cyclo[C(CCH<sub>2</sub>)CHCH(O)CHCHCH]* → cyclo[C(CCH)CHCH(O)CHCHCH]* + H* on Mo(111)
functional: harmonic transition-state theory on r²SCAN+rVV10//rev-vdW-DF2
remark: the same calculation in rev-vdW-DF2 missed its lab check on barriers
base-10 logarithm of the forward reaction rate constant in s⁻¹ at 200 °C: 11.3
base-10 logarithm of the forward reaction rate constant in s⁻¹ at 300 °C: 11.7
base-10 logarithm of the forward reaction rate constant in s⁻¹ at 400 °C: 12.0
common logarithm of the rate constant of the back reaction in s⁻¹ per site, at 300 °C and unit coverages: 6.2

the reaction Rh(MeCp)* → Rh(cyclo[C(CH2)CHCHCHCH])* + H* on Rh(111)
functional: harmonic transition-state theory on r²SCAN+rVV10//rev-vdW-DF2
remark: the same calculation in rev-vdW-DF2 missed its lab check on barriers; the slab's lower magnetic state isn't used
base-10 logarithm of the forward reaction rate constant in s⁻¹ at 200 °C: 5.2
base-10 logarithm of the forward reaction rate constant in s⁻¹ at 300 °C: 6.5
base-10 logarithm of the forward reaction rate constant in s⁻¹ at 400 °C: 7.4
common logarithm of the rate constant of the back reaction in s⁻¹ per site, at 300 °C and unit coverages: 2.8